Simulation summary

Formula & Case & Theory & Remark & Result \\
\hline
decomposition of adsorbed CCHCHCC to adsorbed CHCHC and adsorbed C2 on the Ru(10-15) surface & - & r2SCAN+rVV10//rev-vdW-DF2 & not checked against measurements & ΔE of reaction with adsorbates at infinite separation -0.36 eV \\
H loss from cyclo[C(CH2)CHCHCHCH]* to the surface, giving cyclo[C(CH)CHCHCHCH]* + H*, on Ir(211) & - & rev-vdW-DF2 & not checked against measurements & ΔE of reaction with adsorbates at infinite separation 0.14 eV \\
decomposition of adsorbed CHCCH to adsorbed CHC and adsorbed CH on the Rh(211) surface & - & optB88-vdW//rev-vdW-DF2 & not checked against measurements & ΔE of reaction with adsorbates at infinite separation -0.55 eV \\
bare molybdenum(110) & reaction Mo(PhEt)2 → Mo(PhEt)* + PhEt* (Mo(PhEt)2 = bis(ethylbenzene)molybdenum) at a full inhibitor layer of bis(dimethylamino)dimethylsilane (bound by SiMe2(NMe2)2 → SiC6H17N2* + ½ H2; 2.0 per nm²), supercell area of 1.54 nm² & rev-vdW-DF2//r2SCAN+rVV10 & not checked against measurements; a structure isn't fully relaxed; the inhibitors move aside, over an unknown barrier & energy change of reaction from isolated reactants to adsorbed products -0.71 eV \\
reaction RhCp(CO)2* → Rh(cyclo[CCHCHCHCH])(CO)2* + H* on Si-terminated MnP-type RhSi(011) (axes b < a < c) & - & rev-vdW-DF2 & this method puts whole depositions too far uphill & ΔE of reaction with adsorbates at infinite separation -0.40 eV \\
amorphous SiO2 with 4.1 OH per 100 Å² of surface & reaction O-H* + HfCl4 → O-HfCl3* + HCl at a full inhibitor layer of (3-aminopropyl)triethoxysilane (bound by APTES + H* → SiC7H18NO2* + C2H6O; 1.4 per nm²), supercell area of 1.45 nm² & HSE06-D3(BJ)//r2SCAN+rVV10 & not checked against measurements; one patch of a glass that a learned potential made; the slab has a lower form & ΔE, separated reactants → separated products -0.68 eV \\
reaction Ti(N(CH3)2)(Cp)* → Ti(N(CH3)2)* + (Cp)* on Si-terminated C49-TiSi2(021) (axes a < c < b) & - & r2SCAN+rVV10//rev-vdW-DF2 & this method puts whole depositions too far uphill & ΔE of reaction with adsorbates at infinite separation 0.94 eV \\
the reaction Ti(NH2)I* → Ti(NH2)* + I* on N/Ti-terminated TiN(100) & - & r2SCAN+rVV10//rev-vdW-DF2 & this method puts whole depositions too far uphill & ΔE of reaction with adsorbates at infinite separation 1.31 eV \\
reaction CH4* → CH3* + H* on Al-terminated RuAl(100) precovered with 5.6 CH3 per nm² & A = 1.07 nm² & r2SCAN+rVV10//rev-vdW-DF2 & not checked against measurements; the layer rearranges into a higher form than its reference, and a lower one may exist & ΔE of reaction with adsorbates at infinite separation 0.37 eV \\
the reaction NH2N* → NHN* + H* on Cu(111) & - & optB88-vdW//rev-vdW-DF2 & not checked against measurements & ΔE of reaction with adsorbates at infinite separation 0.48 eV \\
decomposition of SiHCl* into SiH* and Cl* over the Mo/Si-terminated (110) facet of MoSi2 in its tetragonal phase & - & optB88-vdW//rev-vdW-DF2 & not checked against measurements & ΔE of reaction with adsorbates at infinite separation -0.37 eV \\
bare tungsten(110) & reaction CoCp2 → C10H9Co* + H* (by C-H scission; CoCp2 = bis(cyclopentadienyl)cobalt), supercell area of 1.13 nm² & RPBE//r2SCAN+rVV10 & not checked against measurements & energy change of reaction from isolated reactants to adsorbed products -0.94 eV \\